We ran ωB97X-D3(BJ) on gaseous HfCl3(NH3) (name: amminetrichlorohafnium) and found that its zero-point energy is 1.146 eV, its lowest harmonic wavenumber is 61 cm-1 and its highest harmonic wavenumber is 3614 cm-1.